Task: estimate the LDA result for Ca2SnPtO6 (space group C2/m).
Answer: E_f -2.3 eV atom⁻¹

Q: What does vdW-DF-cx give for SrAg₂Cu (space group R3m)?
A: The E_f is -0.1 eV atom⁻¹.

Q: What does GGA-PBEsol give for RbNaAg₄Au₂S₄ (space group C2/m)?
A: The E_f is -0.3 eV atom⁻¹.

Task: estimate the GGA-PBEsol result for Ti₂TaAlC₂ (space group P6₃mc).
Answer: E_f -0.8 eV atom⁻¹

Task: estimate the GGA-PBEsol result for ScSeF (space group Cmcm).
Answer: E_f -2.7 eV atom⁻¹

Q: What does vdW-DF3-opt1 give for stannite Cu₂CdGeS₄?
A: The E_f is -0.5 eV atom⁻¹.

Task: estimate the GGA-PBEsol result for Lu2Mg (space group P63/mmc).
Answer: E_f 0.1 eV atom⁻¹

Task: estimate the PET-OMat-S (machine-learned potential) result for Sc₃NiCu₂ (space group P4/mmm).
Answer: E_f -0.4 eV atom⁻¹

Q: What does PET-OMAD-S+D3(BJ) (machine-learned potential) give for LiTiPdGa (space group F-43m)?
A: The E_f is -0.6 eV atom⁻¹.

Task: estimate the optB88-vdW result for Ni₇Zn (space group Fm-3m).
Answer: E_f -0.1 eV atom⁻¹

Q: What does GGA-PBEsol give for SrCa3Ag6Ge2 (space group R3m) (remark: doubtful: it relaxed to a cell whose proportions differ from the given one's by over 8%)?
A: The E_f is -0.3 eV atom⁻¹.

Q: What does HSE give for RuNi₂Cu (space group P-6m2) (remark: doubtful: it includes the strain energy of another functional's geometry)?
A: The E_f is 0.2 eV atom⁻¹.

Q: What does GAM give for InGaBP₃ (space group P6₃mc)?
A: The E_f is 0.1 eV atom⁻¹.

Task: estimate the GGA-PBEsol result for BaAu2 (space group P6/mmm).
Answer: E_f -0.7 eV atom⁻¹

Task: estimate the MS-PBEl result for Pd5SnAs (space group P4/mmm).
Answer: E_f -0.5 eV atom⁻¹

Task: estimate the GGA-PBEsol result for TiMoPtAl (space group Pmmm).
Answer: E_f -0.6 eV atom⁻¹

Task: estimate the GGA-PBEsol result for Cd3PbSTe3 (space group P3m1).
Answer: E_f -0.3 eV atom⁻¹

Task: estimate the r²SCAN result for NbTiN (space group P31m).
Answer: E_f -1.3 eV atom⁻¹

Q: What does r²SCAN give for MoCu₃ (space group Pmm2)?
A: The E_f is 0.3 eV atom⁻¹.

Q: What does SCAN give for Ba₂AuAlO₄ (space group P4/mmm) (remark: doubtful: it includes the strain energy of another functional's geometry)?
A: The E_f is -2.6 eV atom⁻¹.

Q: What does GGA-PBEsol give for ScCdAlO₄ (space group R3m)?
A: The E_f is -2.6 eV atom⁻¹.

Q: What does LDA give for LaIrAl6 (space group P4/mmm)?
A: The E_f is -0.5 eV atom⁻¹.

Task: estimate the r²SCAN result for LiYRhSb (space group F-43m).
Answer: E_f -0.9 eV atom⁻¹

Q: What does HSE give for WNbGe₂ (space group P-6m2) (remark: doubtful: it includes the strain energy of another functional's geometry)?
A: The E_f is 0.0 eV atom⁻¹.

Q: What does GGA-PBEsol give for Zn8S3Se5 (space group R3m)?
A: The E_f is -0.7 eV atom⁻¹.

Q: What does r²SCAN give for TaNb₂Au₆Ga₃ (space group Cmmm)?
A: The E_f is -0.1 eV atom⁻¹.

Task: estimate the r²SCAN result for ScInPbBr6 (space group P312).
Answer: E_f -1.5 eV atom⁻¹

Task: estimate the r²SCAN result for AlGa2As2Sb (space group P3m1).
Answer: E_f -0.4 eV atom⁻¹

Task: estimate the r²SCAN result for TaAgGa (space group P4/nmm).
Answer: E_f 0.0 eV atom⁻¹

Task: estimate the BEEF-vdW result for LuGaTe₃ (space group Cmc2₁).
Answer: E_f -0.8 eV atom⁻¹

Task: estimate the AM05 result for CaSO₄ (space group I4₁/amd) (remark: doubtful: it includes the strain energy of another functional's geometry).
Answer: E_f -2.1 eV atom⁻¹
Experimentally, CaSO4 (insoluble form, Cmcm) has a formation enthalpy of -1434.1 kJ/mol (298 K).

Task: estimate the optB88-vdW result for AuGaTe2 (space group I-42d).
Answer: E_f -0.2 eV atom⁻¹